| Compound | Space group | Method | Remark | Excess enthalpy over a mechanical mixture of I4̄ K₂CdSnS₄ and I4̄ Na₂CdSnS₄ [meV per atom] |
|---|---|---|---|---|
| KNaCdSnS4 | I-4 | HSE06 hybrid DFT | doubtful: it includes the strain energy of another functional's geometry | -10.69 |